ωB97M-V//r2SCAN+rVV10 predicts that the reaction La* + 3 Cl* + PMe3(g) → La vacancy + LaCl3(PMe3)(g) at a top La atom (originally bonded to 8 Cl) on LaCl3(10-10) (1.96 nm² cell) (remark: not checked against measurements) has an overall reaction energy per atom removed of 4.19 eV.